Calculated properties

Q: What does r2SCAN+rVV10 give for a surface O atom (bonded to 3 W, and to Si of the adsorbate; 0.3 Å above the adsorbate-free surface's top heavy atom) beside the adsorbed product of the step SiMe3(NMe2) → SiMe3* + NMe2* on W(110), with half a layer of O in threefold hollows (2×1) (coverage 0.88 per nm²) (remark: the product may have lower forms)?
A: The shortest O–W bond is 2.11 Å, the longest O–W bond length is 2.32 Å and the interatomic distance of the O-Si bond (substrate to adsorbate) is 1.72 Å.